Relaxed structures from a DFT study of the reaction O-InMe(dmp)* + NH3 → O-In(NH2)(dmp)* + CH4 (co-reactant's ligand exchange; following O-H* + InMe2(dmp) → O-InMe(dmp)* + CH4; the grafted In is bonded to one O of the surface; dmp = 3-dimethylaminopropyl) on α-cristobalite SiO2(101) with 4.9 single silanols per nm²

They can include metastable forms, forms that only their symmetry keeps from distorting, and reference structures, such as a clean host or a free molecule. Many lattices were held, and may come from another functional. Learned potentials proposed many of the starting structures, and made any amorphous part.

A slab (6 C, 33 H, 1 In, 2 N, 64 O and 32 Si atoms), relaxed in r2SCAN+rVV10 with the first 40 atoms held:
138
Lattice="12.8567 0 0 -2.0524 12.6918 0 0 0 25" pbc="T T F"
H 7.08 2.814 6
H 3.353 5.987 6
H -0.375 9.16 6
H 8.755 12.333 6
H 1.73 0.184 6.474
H 10.859 3.357 6.474
H 7.132 6.53 6.474
H 3.405 9.703 6.474
O 5.86 1.102 7.332
O 2.133 4.275 7.332
O 11.262 7.448 7.332
O 7.535 10.621 7.332
Si 6.589 2.542 7.355
Si 2.862 5.715 7.355
Si -0.866 8.888 7.355
Si 8.264 12.061 7.355
Si 2.254 0.294 7.843
O 9.266 0.518 7.774
Si 11.383 3.467 7.843
O 5.539 3.691 7.774
Si 7.656 6.64 7.843
O 1.812 6.864 7.774
Si 3.929 9.813 7.843
O 10.942 10.037 7.774
O 0 2.816 7.898
O 9.129 5.989 7.898
O 5.402 9.162 7.898
O 1.675 12.335 7.898
Si 5.232 0.017 8.345
O 2.383 1.84 8.29
Si 1.505 3.19 8.345
O 11.512 5.013 8.29
Si 10.634 6.363 8.345
O 7.785 8.186 8.29
Si 6.907 9.536 8.345
O 4.058 11.358 8.29
O 7.806 2.577 8.414
O 4.078 5.75 8.414
O 0.351 8.923 8.414
O 9.48 12.096 8.414
Si 9.106 1.721 8.849
O 10.409 2.676 8.865
Si 5.377 4.891 8.857
O 6.681 5.845 8.867
Si 1.651 8.072 8.862
O 2.961 9.014 8.865
Si 10.776 11.238 8.851
O -0.774 12.189 8.867
O 5.295 0.616 9.836
O 1.536 3.815 9.832
O 10.667 7 9.824
O 6.92 10.165 9.83
O 8.91 1.157 10.348
O 10.518 10.674 10.34
O 5.174 4.321 10.359
O 1.446 7.563 10.385
O 0.081 2.116 11.221
O 9.178 5.322 11.199
O 5.485 8.472 11.244
O 1.773 11.61 11.236
Si 4.604 0.332 11.265
Si 0.872 3.529 11.27
Si 9.979 6.731 11.25
Si 6.255 9.9 11.271
O 3.577 1.559 11.523
O -0.152 4.731 11.615
O 8.959 7.934 11.588
O 5.232 11.1 11.622
Si 9.385 1.37 11.88
Si 5.626 4.499 11.905
Si 1.889 7.752 11.935
Si 11.039 10.842 11.863
O -0.352 10.206 12.002
O 10.85 0.745 12.121
O 7.115 3.923 12.144
O 3.365 7.139 12.158
O 9.504 2.933 12.276
O 5.702 6.058 12.324
O -1.698 12.399 12.293
O 5.746 0.372 12.418
Si 12.399 1.096 12.37
O 2.026 3.51 12.406
Si 8.662 4.307 12.36
O 11.129 6.716 12.389
Si 4.919 7.469 12.395
O 7.416 9.918 12.397
Si 1.142 10.697 12.448
O 1.962 9.278 12.456
Si 3.352 2.626 12.716
Si -0.398 5.862 12.745
Si 8.734 9.05 12.742
O 8.327 0.596 12.818
O 4.6 3.655 12.837
O 0.854 6.877 12.833
O 10 10.052 12.829
Si 5.047 12.241 12.759
O -0.247 1.811 13.825
O 8.891 5.035 13.808
O 5.137 8.181 13.848
O 1.195 11.526 13.8
H 3.11 0.801 13.959
O 3.096 1.778 14.088
H 9.797 4.988 14.148
H 0.616 1.672 14.238
O -0.73 5.14 14.171
H 8.659 7.368 14.213
H 6.048 8.219 14.171
O 8.42 8.303 14.158
H -0.614 8.711 14.156
O 4.947 11.564 14.235
H -0.438 4.223 14.265
H 4.73 10.624 14.28
H 1.261 7.784 15.076
C -1.065 8.71 15.15
H 11.026 9.488 15.183
H 11.303 7.734 15.312
H 3.267 9.444 15.274
H 4.64 1.139 15.475
H 3.753 12.66 15.453
In 1.316 11.173 15.92
N 4.99 0.315 15.958
C 1.013 7.955 16.128
H -1.233 12.123 16.089
N -0.047 8.976 16.161
C 2.852 9.675 16.263
H 1.952 0.748 16.463
H 0.629 7.002 16.528
C -0.324 12.384 16.639
H 2.991 7.568 16.804
H 5.293 0.601 16.883
C 2.274 8.398 16.863
H 3.666 10.079 16.872
C -0.672 9.044 17.479
H -1.457 9.802 17.471
H -0.519 12.247 17.705
H -1.117 8.075 17.759
H 2.061 8.533 17.93
H 0.061 9.321 18.24

A slab (6 C, 33 H, 1 In, 2 N, 64 O and 32 Si atoms), relaxed in r2SCAN+rVV10 with the first 40 atoms held:
138
Lattice="12.8567 0 0 -2.0524 12.6918 0 0 0 25" pbc="T T F"
H 7.08 2.814 6
H 3.353 5.987 6
H -0.375 9.16 6
H 8.755 12.333 6
H 1.73 0.184 6.474
H 10.859 3.357 6.474
H 7.132 6.53 6.474
H 3.405 9.703 6.474
O 5.86 1.102 7.332
O 2.133 4.275 7.332
O 11.262 7.448 7.332
O 7.535 10.621 7.332
Si 6.589 2.542 7.355
Si 2.862 5.715 7.355
Si -0.866 8.888 7.355
Si 8.264 12.061 7.355
Si 2.254 0.294 7.843
O 9.266 0.518 7.774
Si 11.383 3.467 7.843
O 5.539 3.691 7.774
Si 7.656 6.64 7.843
O 1.812 6.864 7.774
Si 3.929 9.813 7.843
O 10.942 10.037 7.774
O 0 2.816 7.898
O 9.129 5.989 7.898
O 5.402 9.162 7.898
O 1.675 12.335 7.898
Si 5.232 0.017 8.345
O 2.383 1.84 8.29
Si 1.505 3.19 8.345
O 11.512 5.013 8.29
Si 10.634 6.363 8.345
O 7.785 8.186 8.29
Si 6.907 9.536 8.345
O 4.058 11.358 8.29
O 7.806 2.577 8.414
O 4.078 5.75 8.414
O 0.351 8.923 8.414
O 9.48 12.096 8.414
Si 10.78 11.24 8.846
Si 9.106 1.719 8.857
O 10.408 2.676 8.865
Si 5.375 4.888 8.855
O 6.679 5.845 8.868
Si 1.65 8.07 8.855
O 2.96 9.013 8.866
O -0.775 12.195 8.866
O 5.301 0.676 9.807
O 1.531 3.835 9.822
O 10.665 6.996 9.828
O 6.905 10.145 9.846
O 5.164 4.295 10.345
O 10.559 10.662 10.337
O 8.932 1.154 10.363
O 1.433 7.537 10.368
O 1.791 11.651 11.136
Si 4.6 0.386 11.226
O 0.042 2.19 11.23
O 9.176 5.338 11.224
Si 0.862 3.589 11.262
Si 9.981 6.745 11.261
O 5.503 8.495 11.337
Si 6.28 9.92 11.32
O 3.552 1.586 11.51
O -0.128 4.817 11.605
O 8.975 7.963 11.595
O 5.272 11.127 11.68
Si 11.087 10.882 11.85
Si 9.388 1.368 11.905
Si 5.622 4.477 11.888
Si 1.899 7.76 11.903
O -0.299 10.267 12.042
O 7.111 3.897 12.12
O 3.357 7.103 12.132
O 10.862 0.765 12.181
O -1.662 12.452 12.226
O 9.501 2.938 12.284
O 5.71 6.039 12.277
O 2.036 9.309 12.338
O 5.742 0.432 12.369
Si 12.417 1.135 12.371
O 2.02 3.567 12.392
Si 8.647 4.305 12.365
O 11.126 6.747 12.405
Si 4.912 7.433 12.409
O 7.47 9.936 12.423
Si 1.229 10.732 12.37
Si 3.322 2.652 12.706
O 4.594 3.651 12.834
Si -0.384 5.926 12.756
Si 8.809 9.083 12.754
O 10.055 10.111 12.832
Si 5.003 12.281 12.796
O 8.338 0.588 12.851
O 0.847 6.972 12.859
O 1.395 11.561 13.718
O -0.158 1.799 13.839
O 8.83 5.026 13.821
O 5.178 8.028 13.901
H 3.167 0.862 14.007
H 0.779 1.789 14.098
O 2.96 1.817 14.06
H 9.737 5.046 14.159
O -0.682 5.189 14.181
H 8.497 7.424 14.212
O 8.666 8.375 14.211
O 4.679 11.645 14.249
H -0.382 4.275 14.269
H 4.412 8.151 14.474
H 2.767 8.833 14.613
H 5.43 11.136 14.751
H -0.857 11.325 14.828
H 0.025 9.214 14.953
H 6.652 9.422 15.04
N 6.548 10.319 15.512
H 7.451 10.779 15.454
In 2.477 11.282 15.524
C 2.728 9.123 15.669
H 5.361 1.147 15.778
C -0.866 11.381 15.916
H 1.371 7.442 15.979
C 0.212 9.22 16.034
H 3.658 8.831 16.167
H -0.785 12.431 16.211
C 1.509 8.472 16.329
H 11.036 10.98 16.291
C 4.797 0.506 16.456
H -0.646 8.721 16.515
H 6.372 10.132 16.493
N 0.273 10.634 16.451
H 3.832 0.977 16.655
H 5.347 0.415 17.395
H 1.656 8.402 17.413
C 0.319 10.768 17.906
H 0.364 11.827 18.168
H 1.21 10.28 18.308
H -0.569 10.322 18.381

A slab (6 C, 33 H, 1 In, 2 N, 64 O and 32 Si atoms), relaxed in r2SCAN+rVV10 with the first 40 atoms held:
138
Lattice="12.8567 0 0 -2.0524 12.6918 0 0 0 25" pbc="T T F"
H 7.08 2.814 6
H 3.353 5.987 6
H -0.375 9.16 6
H 8.755 12.333 6
H 1.73 0.184 6.474
H 10.859 3.357 6.474
H 7.132 6.53 6.474
H 3.405 9.703 6.474
O 5.86 1.102 7.332
O 2.133 4.275 7.332
O 11.262 7.448 7.332
O 7.535 10.621 7.332
Si 6.589 2.542 7.355
Si 2.862 5.715 7.355
Si -0.866 8.888 7.355
Si 8.264 12.061 7.355
Si 2.254 0.294 7.843
O 9.266 0.518 7.774
Si 11.383 3.467 7.843
O 5.539 3.691 7.774
Si 7.656 6.64 7.843
O 1.812 6.864 7.774
Si 3.929 9.813 7.843
O 10.942 10.037 7.774
O 0 2.816 7.898
O 9.129 5.989 7.898
O 5.402 9.162 7.898
O 1.675 12.335 7.898
Si 5.232 0.017 8.345
O 2.383 1.84 8.29
Si 1.505 3.19 8.345
O 11.512 5.013 8.29
Si 10.634 6.363 8.345
O 7.785 8.186 8.29
Si 6.907 9.536 8.345
O 4.058 11.358 8.29
O 7.806 2.577 8.414
O 4.078 5.75 8.414
O 0.351 8.923 8.414
O 9.48 12.096 8.414
Si 10.778 11.239 8.847
Si 9.106 1.72 8.855
O 10.408 2.677 8.865
Si 5.376 4.887 8.854
O 6.679 5.846 8.867
Si 1.653 8.069 8.86
O 2.959 9.017 8.864
O -0.777 12.194 8.867
O 5.294 0.679 9.807
O 1.517 3.834 9.825
O 10.655 7.003 9.827
O 6.901 10.166 9.833
O 5.175 4.28 10.339
O 10.55 10.656 10.336
O 8.934 1.152 10.36
O 1.467 7.534 10.377
O 1.74 11.688 11.127
Si 4.574 0.41 11.221
O 9.154 5.361 11.227
O 0.02 2.21 11.252
Si 0.844 3.607 11.267
Si 9.963 6.764 11.257
O 5.456 8.538 11.308
Si 6.232 9.961 11.286
O 3.543 1.628 11.496
O -0.141 4.844 11.603
O 8.953 7.983 11.588
O 5.237 11.181 11.624
Si 9.375 1.381 11.902
Si 5.618 4.494 11.883
Si 1.907 7.79 11.92
Si 11.065 10.883 11.852
O -0.325 10.274 12.065
O 10.843 0.776 12.202
O 7.103 3.921 12.155
O 5.708 6.067 12.218
O 3.363 7.154 12.212
O -1.692 12.453 12.218
O 9.495 2.953 12.264
O 2.022 9.347 12.314
O 5.708 0.449 12.376
Si 12.399 1.143 12.384
O 2.001 3.592 12.399
Si 8.645 4.321 12.371
O 11.104 6.778 12.407
Si 4.928 7.467 12.413
O 7.424 9.99 12.393
Si 1.206 10.758 12.367
Si 3.311 2.681 12.703
Si -0.397 5.959 12.749
Si 8.744 9.121 12.716
O 8.31 0.615 12.844
O 4.579 3.687 12.832
O 10.021 10.104 12.83
Si 4.98 12.304 12.776
O 0.831 7.002 12.853
O 1.386 11.591 13.709
O 8.881 5.027 13.828
O -0.162 1.782 13.859
O 5.224 8.039 13.906
H 3.181 0.886 14.008
H 0.78 1.782 14.103
O 2.955 1.838 14.052
H 6.161 8.103 14.132
H 9.794 4.987 14.151
O -0.72 5.229 14.174
O 8.408 8.409 14.159
O 4.686 11.63 14.216
H -0.335 4.356 14.316
H 8.729 7.506 14.28
H 2.817 8.726 14.687
H 5.447 11.201 14.74
H -0.879 11.411 14.731
H -0.041 9.282 14.862
H 7.237 9.91 15.291
In 2.443 11.233 15.523
H 5.365 1.094 15.724
C 2.646 9.082 15.704
N 6.621 10.594 15.725
C -0.911 11.466 15.818
H 1.207 7.461 15.924
C 0.104 9.275 15.949
H 7.206 11.35 16.065
H -0.805 12.514 16.114
H 10.97 11.096 16.173
C 1.364 8.482 16.291
H 3.525 8.784 16.279
C 4.801 0.472 16.421
H -0.788 8.803 16.396
N 0.191 10.684 16.377
H 6.204 10.146 16.535
H 3.846 0.962 16.623
H 5.361 0.394 17.355
H 1.449 8.395 17.381
C 0.209 10.816 17.832
H 0.271 11.875 18.094
H 1.08 10.309 18.252
H -0.699 10.39 18.289

A slab (6 C, 33 H, 1 In, 2 N, 64 O and 32 Si atoms), relaxed in r2SCAN+rVV10 with the first 40 atoms held:
138
Lattice="12.8567 0 0 -2.0524 12.6918 0 0 0 25" pbc="T T F"
H 7.08 2.814 6
H 3.353 5.987 6
H -0.375 9.16 6
H 8.755 12.333 6
H 1.73 0.184 6.474
H 10.859 3.357 6.474
H 7.132 6.53 6.474
H 3.405 9.703 6.474
O 5.86 1.102 7.332
O 2.133 4.275 7.332
O 11.262 7.448 7.332
O 7.535 10.621 7.332
Si 6.589 2.542 7.355
Si 2.862 5.715 7.355
Si -0.866 8.888 7.355
Si 8.264 12.061 7.355
Si 2.254 0.294 7.843
O 9.266 0.518 7.774
Si 11.383 3.467 7.843
O 5.539 3.691 7.774
Si 7.656 6.64 7.843
O 1.812 6.864 7.774
Si 3.929 9.813 7.843
O 10.942 10.037 7.774
O 0 2.816 7.898
O 9.129 5.989 7.898
O 5.402 9.162 7.898
O 1.675 12.335 7.898
Si 5.232 0.017 8.345
O 2.383 1.84 8.29
Si 1.505 3.19 8.345
O 11.512 5.013 8.29
Si 10.634 6.363 8.345
O 7.785 8.186 8.29
Si 6.907 9.536 8.345
O 4.058 11.358 8.29
O 7.806 2.577 8.414
O 4.078 5.75 8.414
O 0.351 8.923 8.414
O 9.48 12.096 8.414
Si 5.371 4.891 8.85
Si 10.777 11.237 8.85
Si 9.103 1.718 8.857
O 10.408 2.673 8.868
O 6.683 5.838 8.871
Si 1.654 8.07 8.856
O 2.96 9.02 8.864
O -0.777 12.192 8.867
O 5.318 0.664 9.815
O 1.501 3.813 9.838
O 10.676 6.976 9.837
O 6.954 10.18 9.822
O 5.102 4.327 10.341
O 10.546 10.649 10.336
O 8.904 1.153 10.361
O 1.488 7.531 10.372
O 1.741 11.685 11.128
Si 4.605 0.385 11.231
O 5.566 8.452 11.22
O 0.055 2.192 11.325
Si 0.876 3.591 11.309
O 9.253 5.316 11.304
Si 10.035 6.733 11.292
Si 6.303 9.895 11.263
O 3.601 1.615 11.52
O 9.002 7.938 11.603
O 5.254 11.074 11.607
O -0.096 4.829 11.679
Si 9.367 1.34 11.902
Si 5.638 4.481 11.857
Si 1.967 7.799 11.9
Si 11.07 10.852 11.854
O 7.115 3.846 11.956
O -0.311 10.242 12.036
O 10.837 0.722 12.139
O 3.436 7.177 12.166
O -1.69 12.419 12.235
O 9.463 2.892 12.338
O 5.757 6.031 12.3
O 2.072 9.359 12.288
O 5.744 0.371 12.389
Si 12.382 1.099 12.406
O 2.069 3.571 12.404
Si 8.621 4.277 12.372
O 11.185 6.77 12.426
Si 5.003 7.458 12.379
O 7.462 9.934 12.394
Si 1.209 10.741 12.357
Si 3.369 2.664 12.727
Si 8.78 9.061 12.747
Si 5.01 12.2 12.745
O 8.312 0.539 12.845
Si -0.306 5.978 12.809
O 10.05 10.058 12.842
O 4.653 3.66 12.859
O 0.922 7.023 12.86
O 1.365 11.556 13.715
O 8.677 4.97 13.839
O 5.29 8.171 13.824
O 12.551 1.685 13.914
H 3.219 0.865 14.016
O 3.08 1.832 14.094
H 6.215 8.146 14.116
H 0.599 1.884 14.192
O 8.439 8.322 14.164
H 5.015 10.521 14.205
O 4.755 11.454 14.18
O -0.412 5.359 14.303
H 8.744 7.408 14.254
H 8.148 4.404 14.477
H 11.758 4.703 14.455
H 6.224 3.085 14.607
H 2.711 8.586 14.622
H -0.938 11.318 14.613
H -0.151 9.133 14.675
H 7.576 2.203 14.814
N 7.122 3.072 15.088
C 2.485 8.895 15.644
In 2.216 11.047 15.597
H 1.047 7.255 15.711
C -1.077 11.268 15.69
C -0.066 9.062 15.765
H 10.787 10.85 15.912
H 6.919 2.997 16.079
C 1.178 8.258 16.134
H -0.98 8.568 16.131
H -1.022 12.282 16.093
H 5.658 0.585 16.228
H 3.927 0.961 16.348
H 3.335 8.591 16.257
N -0.012 10.45 16.281
C 4.692 0.218 16.582
H 1.21 8.12 17.221
H 4.745 0.083 17.665
C -0.112 10.484 17.742
H -1.054 10.032 18.086
H -0.074 11.521 18.081
H 0.72 9.942 18.195

A slab (5 C, 29 H, 1 In, 2 N, 64 O and 32 Si atoms), relaxed in r2SCAN+rVV10 with the first 40 atoms held:
133
Lattice="12.8567 0 0 -2.0524 12.6918 0 0 0 25" pbc="T T F"
H 7.08 2.814 6
H 3.353 5.987 6
H -0.375 9.16 6
H 8.755 12.333 6
H 1.73 0.184 6.474
H 10.859 3.357 6.474
H 7.132 6.53 6.474
H 3.405 9.703 6.474
O 5.86 1.102 7.332
O 2.133 4.275 7.332
O 11.262 7.448 7.332
O 7.535 10.621 7.332
Si 6.589 2.542 7.355
Si 2.862 5.715 7.355
Si -0.866 8.888 7.355
Si 8.264 12.061 7.355
Si 2.254 0.294 7.843
O 9.266 0.518 7.774
Si 11.383 3.467 7.843
O 5.539 3.691 7.774
Si 7.656 6.64 7.843
O 1.812 6.864 7.774
Si 3.929 9.813 7.843
O 10.942 10.037 7.774
O 0 2.816 7.898
O 9.129 5.989 7.898
O 5.402 9.162 7.898
O 1.675 12.335 7.898
Si 5.232 0.017 8.345
O 2.383 1.84 8.29
Si 1.505 3.19 8.345
O 11.512 5.013 8.29
Si 10.634 6.363 8.345
O 7.785 8.186 8.29
Si 6.907 9.536 8.345
O 4.058 11.358 8.29
O 7.806 2.577 8.414
O 4.078 5.75 8.414
O 0.351 8.923 8.414
O 9.48 12.096 8.414
Si 10.776 11.237 8.85
Si 9.109 1.719 8.855
O 10.408 2.678 8.866
Si 5.378 4.893 8.856
O 6.681 5.848 8.865
Si 1.651 8.066 8.854
O 2.957 9.018 8.865
O -0.776 12.19 8.867
O 5.237 0.661 9.831
O 1.517 3.838 9.817
O 10.663 7.004 9.824
O 6.95 10.176 9.822
O 10.524 10.649 10.332
O 8.947 1.146 10.363
O 5.188 4.336 10.362
O 1.46 7.487 10.351
O 0.085 2.154 11.246
O 9.203 5.326 11.22
O 5.476 8.501 11.21
Si 6.268 9.913 11.25
O 1.728 11.685 11.21
Si 4.555 0.41 11.279
Si 0.855 3.583 11.26
Si 9.983 6.747 11.256
O -0.178 4.785 11.589
O 8.951 7.944 11.588
O 5.245 11.121 11.57
O 3.572 1.634 11.655
Si 11.057 10.831 11.85
Si 9.41 1.357 11.903
Si 5.647 4.54 11.903
Si 1.919 7.724 11.887
O -0.336 10.189 11.998
O 3.394 7.111 12.148
O 10.881 0.77 12.201
O 7.126 3.939 12.152
O -1.677 12.394 12.239
O 9.492 2.922 12.294
O 5.768 6.107 12.295
O 2.04 9.281 12.266
O 5.747 0.407 12.396
Si 12.451 1.105 12.391
O 2.016 3.632 12.375
Si 8.674 4.31 12.374
O 11.131 6.766 12.399
Si 4.94 7.489 12.367
O 7.415 9.934 12.394
Si 1.18 10.665 12.371
Si -0.392 5.911 12.735
Si 8.739 9.065 12.739
Si 5.024 12.246 12.705
O 8.342 0.553 12.827
Si 3.319 2.763 12.806
O 0.869 6.918 12.829
O 10.014 10.054 12.83
O 4.609 3.755 12.855
O 8.913 5.025 13.826
O 5.181 8.232 13.811
O 1.299 11.355 13.781
O -0.099 1.761 13.853
H 0.846 1.793 14.096
H 9.829 4.992 14.144
H 6.09 8.175 14.142
O 4.747 11.477 14.14
O 2.937 2.138 14.234
O -0.729 5.188 14.161
H 8.695 7.413 14.245
O 8.396 8.328 14.156
H 5.001 10.54 14.157
H -0.326 4.325 14.317
H 3.664 1.638 14.79
H -0.768 11.586 15.065
H 5.679 1.195 15.162
H 2.81 8.887 15.358
In 2.503 11.52 15.438
N 4.804 0.906 15.594
H 0.063 9.584 15.785
H 1.516 0.371 16.007
C -0.682 11.983 16.076
C 2.828 9.538 16.239
H 4.864 1.229 16.556
H -1.605 11.78 16.639
H 3.798 9.406 16.72
N 0.484 11.38 16.735
C 0.356 9.909 16.79
H 1.464 8.144 17.207
C 1.665 9.221 17.184
H -0.455 9.633 17.483
H 2.781 0.354 17.979
C 0.662 11.96 18.067
H 1.926 9.496 18.212
H 1.581 11.59 18.526
H -0.183 11.714 18.728

A slab (5 C, 29 H, 1 In, 2 N, 64 O and 32 Si atoms), relaxed in r2SCAN+rVV10 with the first 40 atoms held:
133
Lattice="12.8567 0 0 -2.0524 12.6918 0 0 0 25" pbc="T T F"
H 7.08 2.814 6
H 3.353 5.987 6
H -0.375 9.16 6
H 8.755 12.333 6
H 1.73 0.184 6.474
H 10.859 3.357 6.474
H 7.132 6.53 6.474
H 3.405 9.703 6.474
O 5.86 1.102 7.332
O 2.133 4.275 7.332
O 11.262 7.448 7.332
O 7.535 10.621 7.332
Si 6.589 2.542 7.355
Si 2.862 5.715 7.355
Si -0.866 8.888 7.355
Si 8.264 12.061 7.355
Si 2.254 0.294 7.843
O 9.266 0.518 7.774
Si 11.383 3.467 7.843
O 5.539 3.691 7.774
Si 7.656 6.64 7.843
O 1.812 6.864 7.774
Si 3.929 9.813 7.843
O 10.942 10.037 7.774
O 0 2.816 7.898
O 9.129 5.989 7.898
O 5.402 9.162 7.898
O 1.675 12.335 7.898
Si 5.232 0.017 8.345
O 2.383 1.84 8.29
Si 1.505 3.19 8.345
O 11.512 5.013 8.29
Si 10.634 6.363 8.345
O 7.785 8.186 8.29
Si 6.907 9.536 8.345
O 4.058 11.358 8.29
O 7.806 2.577 8.414
O 4.078 5.75 8.414
O 0.351 8.923 8.414
O 9.48 12.096 8.414
Si 10.776 11.237 8.85
Si 9.109 1.719 8.856
O 10.407 2.678 8.866
Si 5.378 4.893 8.856
O 6.681 5.848 8.866
Si 1.651 8.066 8.853
O 2.957 9.018 8.866
O -0.776 12.19 8.867
O 5.237 0.664 9.829
O 1.514 3.841 9.816
O 10.663 7.005 9.824
O 6.946 10.175 9.824
O 1.46 7.48 10.347
O 10.528 10.648 10.332
O 8.95 1.146 10.363
O 5.187 4.334 10.362
O 0.085 2.158 11.246
O 9.199 5.33 11.221
O 5.477 8.502 11.219
O 1.729 11.688 11.205
Si 4.554 0.414 11.277
Si 0.854 3.587 11.259
Si 9.982 6.749 11.256
Si 6.269 9.914 11.255
O -0.18 4.789 11.59
O 8.952 7.949 11.588
O 5.246 11.121 11.581
O 3.568 1.635 11.651
Si 11.062 10.834 11.849
Si 9.413 1.36 11.904
Si 5.647 4.536 11.904
Si 1.922 7.719 11.881
O -0.332 10.191 12
O 3.395 7.103 12.143
O 10.884 0.773 12.205
O 7.126 3.935 12.152
O 2.048 9.278 12.248
O -1.674 12.397 12.235
O 9.495 2.926 12.291
O 5.769 6.104 12.295
O 5.746 0.414 12.392
Si 12.454 1.108 12.392
O 2.017 3.641 12.37
Si 8.673 4.31 12.374
O 11.129 6.769 12.399
Si 4.939 7.484 12.369
O 7.417 9.936 12.398
Si 1.189 10.66 12.361
Si -0.393 5.915 12.735
Si 8.743 9.069 12.74
Si 5.022 12.255 12.708
O 8.343 0.558 12.827
Si 3.314 2.763 12.805
O 0.868 6.922 12.826
O 10.019 10.059 12.83
O 4.609 3.75 12.856
O 8.911 5.025 13.827
O 5.172 8.219 13.818
O 1.322 11.34 13.775
O -0.091 1.762 13.854
H 0.856 1.809 14.088
H 9.827 4.992 14.145
O 4.738 11.499 14.149
O 2.918 2.135 14.227
O -0.728 5.198 14.164
H 8.704 7.416 14.245
H 6.079 8.162 14.153
O 8.409 8.332 14.16
H 5.009 10.569 14.183
H -0.319 4.34 14.327
H 3.633 1.625 14.796
H -0.793 10.904 15.058
H 5.622 1.196 15.223
In 2.487 11.501 15.444
N 4.735 0.897 15.622
H 2.97 8.87 15.615
H -0.796 12.557 15.677
C -0.778 11.504 15.967
H 0.28 9.234 16.13
C 3.006 9.633 16.4
H 4.759 1.215 16.587
H -1.668 11.281 16.573
N 0.452 11.221 16.719
H 4.018 9.636 16.807
C 0.548 9.781 17.042
C 1.953 9.366 17.476
H 2.471 0.409 17.639
H 1.912 8.3 17.732
H -0.198 9.526 17.812
C 0.495 12.05 17.925
H 2.22 9.883 18.405
H 1.434 11.9 18.463
H -0.338 11.809 18.602

A slab (5 C, 29 H, 1 In, 2 N, 64 O and 32 Si atoms), relaxed in r2SCAN+rVV10 with the first 40 atoms held:
133
Lattice="12.8567 0 0 -2.0524 12.6918 0 0 0 25" pbc="T T F"
H 7.08 2.814 6
H 3.353 5.987 6
H -0.375 9.16 6
H 8.755 12.333 6
H 1.73 0.184 6.474
H 10.859 3.357 6.474
H 7.132 6.53 6.474
H 3.405 9.703 6.474
O 5.86 1.102 7.332
O 2.133 4.275 7.332
O 11.262 7.448 7.332
O 7.535 10.621 7.332
Si 6.589 2.542 7.355
Si 2.862 5.715 7.355
Si -0.866 8.888 7.355
Si 8.264 12.061 7.355
Si 2.254 0.294 7.843
O 9.266 0.518 7.774
Si 11.383 3.467 7.843
O 5.539 3.691 7.774
Si 7.656 6.64 7.843
O 1.812 6.864 7.774
Si 3.929 9.813 7.843
O 10.942 10.037 7.774
O 0 2.816 7.898
O 9.129 5.989 7.898
O 5.402 9.162 7.898
O 1.675 12.335 7.898
Si 5.232 0.017 8.345
O 2.383 1.84 8.29
Si 1.505 3.19 8.345
O 11.512 5.013 8.29
Si 10.634 6.363 8.345
O 7.785 8.186 8.29
Si 6.907 9.536 8.345
O 4.058 11.358 8.29
O 7.806 2.577 8.414
O 4.078 5.75 8.414
O 0.351 8.923 8.414
O 9.48 12.096 8.414
Si 10.776 11.24 8.841
Si 9.106 1.718 8.855
O 10.408 2.675 8.865
Si 5.376 4.892 8.861
O 6.682 5.844 8.867
Si 1.649 8.069 8.852
O 2.959 9.014 8.867
O -0.774 12.19 8.868
O 5.317 0.654 9.82
O 1.547 3.822 9.831
O 10.644 6.988 9.836
O 6.942 10.148 9.837
O 10.527 10.656 10.324
O 8.929 1.134 10.351
O 5.162 4.349 10.372
O 1.415 7.531 10.359
Si 4.643 0.347 11.248
O 0.068 2.143 11.205
O 1.818 11.619 11.153
Si 0.884 3.542 11.269
O 9.204 5.326 11.274
Si 9.995 6.738 11.29
O 5.524 8.472 11.295
Si 6.308 9.894 11.295
O 3.592 1.542 11.542
O -0.115 4.755 11.634
O 5.285 11.092 11.636
O 8.996 7.949 11.662
Si 11.088 10.854 11.822
Si 9.393 1.339 11.891
Si 5.63 4.501 11.918
Si 1.921 7.719 11.884
O -0.3 10.212 11.949
O 3.388 7.076 12.045
O 10.872 0.731 12.142
O 7.112 3.898 12.111
O -1.637 12.419 12.215
Si 12.423 1.097 12.343
O 9.501 2.906 12.268
Si 1.213 10.669 12.332
O 5.771 0.364 12.405
O 2.03 3.487 12.413
Si 8.652 4.276 12.388
O 5.707 6.046 12.392
O 11.173 6.733 12.402
Si 4.917 7.455 12.408
O 2.042 9.264 12.352
O 7.474 9.912 12.417
Si 3.363 2.617 12.727
O 8.352 0.552 12.838
O 4.605 3.646 12.845
Si -0.356 5.889 12.763
O 0.893 6.914 12.849
Si 8.817 9.094 12.801
O 10.087 10.097 12.839
Si 5.051 12.205 12.794
O 1.305 11.461 13.718
O -0.172 1.763 13.817
O 8.795 4.925 13.872
O 5.096 8.104 13.89
H 3.192 0.808 13.984
H 5.018 9.064 13.993
H 0.763 1.794 14.074
O 3.07 1.772 14.101
H 9.689 5.122 14.178
O -0.646 5.185 14.206
O 4.857 11.414 14.186
H -0.419 4.25 14.282
O 8.725 8.469 14.294
H 8.009 7.846 14.455
H -1.049 11.721 14.599
H -0.793 9.419 14.752
H 1.882 8.078 14.867
H 4.317 11.843 14.933
In 1.9 10.667 15.548
C -1.167 11.765 15.68
H 4.782 0.467 15.834
C 1.683 8.541 15.834
C -0.744 9.378 15.847
H -0.13 7.343 15.873
H 10.63 11.624 15.933
H 1.207 0.058 16.027
N 3.141 12.257 16.062
H 11.095 9.165 16.203
C 0.237 8.29 16.284
N -0.332 10.73 16.308
H 2.413 8.147 16.541
H 3.454 12.306 17.026
H 0.194 8.179 17.373
C -0.411 10.846 17.768
H -1.432 10.65 18.123
H -0.123 11.857 18.063
H 0.267 10.137 18.245
